First-principles data

Task: estimate the DD-r²SCAN result for interstitial O in alpha-quartz SiO2 (space group P3221) (in its lowest form at each charge) (remark: not checked against measurements).
Answer: (2-/-) CTL above the VBM 6.29 eV, ∂(ε(-1/-2) − E_VBM)/∂P 120 meV/GPa and d[E_C − ε(-1/-2)]/dP 9 meV/GPa

Task: estimate the DFT-HSE06 result for N on O's site next to a vacancy of Al in alpha-Al2O3 (space group R-3c) (in its lowest form at each charge) (remark: its two charges lie on unlike sites or axes; not checked against measurements).
Answer: (3-/-) CTL above the VBM 3.01 eV, ∂(ε(-1/-3) − E_VBM)/∂P 15 meV/GPa and d[E_C − ε(-1/-3)]/dP 36 meV/GPa

Q: What does DD-r²SCAN give for a substitutional cadmium impurity at the silicon site in zinc-blende Si0.5Ge0.5 (space group #216) (an ordered alloy, net spin 2 μB at charge 0 and 1 μB at charge -1) (remark: the spin is unsure)?
A: The (-/0) CTL above the VBM is 0.28 eV and the (-/0) CTL below the CBM is 0.82 eV.

Task: estimate the DFT-HSE06 result for interstitial F in beta-MoSi2 (space group P6222) (remark: an unsure finite-size correction; a lower state may be missing; this method missed its lab check).
Answer: (-/+) CTL above the VBM 0.17 eV and (-/+) CTL below the CBM 0.37 eV

Task: estimate the DFT-r2SCAN result for F on N's site in wurtzite GaN (space group P63mc) (net spin 1 μB at charge +1 and 0 μB at charge 0) (remark: one charge is never the lowest (negative U); this method missed its lab check).
Answer: (0/+) CTL above the VBM 1.91 eV and (0/+) CTL below the CBM 0.45 eV

Q: What does DD-RSH-CAM give for a substitutional fluorine impurity at the oxygen site in C-type yttrium oxide (remark: a lower state may be missing; the carriers may be the host's own; a charge may not be stable; the host's gap may be too wide; this method missed its lab check)?
A: The (-/0) CTL above the VBM is 6.71 eV and the (-/0) CTL below the CBM is 0.37 eV.

Q: What does DFT-r2SCAN give for substitutional tantalum in Si (silicon) (in its lowest form at each charge)?
A: The (-/0) CTL above the VBM is 0.49 eV, the ∂(ε(0/-1) − E_VBM)/∂P is -5 meV/GPa and the d[E_C − ε(0/-1)]/dP is -13 meV/GPa.
In experiments on Si (Fd-3m), the defect level below the conduction band is 0.22 eV (for Ta, acceptor).

Task: estimate the dielectric-dependent range-separated hybrid r²SCAN result for a vacancy of Mo beside a vacancy of S in free-standing monolayer 2H-MoS2 (remark: such values missed their lab check).
Answer: (2-/-) CTL above the VBM 2.57 eV, (2-/-) CTL below the CBM 0.19 eV and charge-state transition energy E(-1/-2) on the absolute vacuum scale -4.09 eV

Q: What does r²SCAN+rVV10 with spin–orbit coupling give for C interstitial within a freestanding 1T-HfS2 monolayer (remark: the same atoms are lower as another defect; such values missed their lab check)?
A: The (-/0) CTL above the VBM is 1.98 eV, the (-/0) CTL below the CBM is -0.41 eV, the charge-state transition energy E(0/-1) on the absolute vacuum scale is -4.66 eV, the (0/2+) CTL above the VBM is 0.39 eV, the (0/2+) CTL below the CBM is 1.17 eV and the charge-state transition energy E(+2/0) on the absolute vacuum scale is -6.25 eV.

Q: What does DFT-r2SCAN give for the oxygen vacancy paired with a substitutional tin impurity at the hafnium site in monoclinic hafnium oxide (on the O site with 3 Hf neighbours at a mean 2.08 Å, net spin 1 μB at charge -1 and 0 μB at charge -2) (remark: this method missed its lab check)?
A: The (2-/-) CTL above the VBM is 4.34 eV and the (2-/-) CTL below the CBM is 0.24 eV.

Q: What does r²SCAN with HSE06 band edges give for Pb on C's site in 3C-SiC (space group F-43m) (remark: spin-orbit coupling matters here, and is left out)?
A: The (+/2+) CTL above the VBM is 0.85 eV, the (+/2+) CTL below the CBM is 1.37 eV, the (0/+) CTL above the VBM is 1.29 eV and the (0/+) CTL below the CBM is 0.94 eV.

Q: What does DD-PBE0 on r²SCAN geometries give for an extra Cu atom in amorphous Si3N4 (mean over cells' lowest sites) (remark: not checked against measurements; a learned potential made the glass; the guest binds to a flaw of the glass in some cells; an electronic state is unsure)?
A: The (+/2+) CTL above the VBM is 0.64 eV.